At the DFT (r2SCAN) level, MgTaTeO$_{6}$ (space group P-31c, no. 163) shows a DOS at the Fermi level of 0.069 per eV per atom.
According to DFT (r2SCAN), Ti2CrSi6 (space group C222) has a DOS at the Fermi level of 0.33 per eV per atom.
At the DFT (r2SCAN) level, La$_{3}$Ru$_{2}$Cu$_{4}$ (space group C2/m, no. 12) shows a DOS at the Fermi level of 0.56 per eV per atom.
At the r²SCAN+rVV10 level, SrLa$_{3}$Bi$_{4}$ (space group P2/c, no. 13) shows a DOS at the Fermi level of 0.59 per eV per atom.
At the DFT (r2SCAN) level, Ba$_{4}$Pd$_{4}$Ga (space group P4$_{2}$/n, no. 86) shows a DOS at the Fermi level of 0.55 per eV per atom.
At the DFT (r2SCAN) level, Pd2CuZn (space group P4/mmm) shows a DOS at the Fermi level of 0.17 per eV per atom.
According to DFT (r2SCAN), La2Rh3Ge5 (space group Ibam) has a DOS at the Fermi level of 0.45 per eV per atom.
At the DFT (r2SCAN) level, YTaGa (space group P4/nmm, no. 129) shows a DOS at the Fermi level of 0.36 per eV per atom.
At the r²SCAN+rVV10 level, Sr$_{2}$Ag$_{2}$BiSb (space group P-6m2, no. 187) shows a DOS at the Fermi level of 0.006 per eV per atom.
According to DFT (r2SCAN), La$_{8}$Ga$_{2}$Al (space group Immm, no. 71) has a DOS at the Fermi level of 1.06 per eV per atom.
According to DFT (r2SCAN), BaAu$_{3}$Si$_{2}$ (space group C2/m, no. 12) has a DOS at the Fermi level of 0.24 per eV per atom.
At the DFT (r2SCAN) level, Hf3Ti2In (space group Cmmm) shows a DOS at the Fermi level of 0.66 per eV per atom.